DFT results

DFT-r2SCAN gives hexagonal KFeP [P63/mmc, hexagonal] a mass density of 2.86 g/cm^3, a ΔE vs. competing phases of 157 meV/atom and a cohesive energy Ec of 3.25 eV/atom.
DFT-r2SCAN predicts that orthorhombic BeSiN2 [Pna21] has a mass density of 3.24 g/cm^3, a ΔE vs. competing phases of -143 meV/atom and a cohesive energy Ec of 5.91 eV/atom. Measurements on BeSiN2 (Pna21) find a density of 3.24 g/cm³ (298 K, X-ray).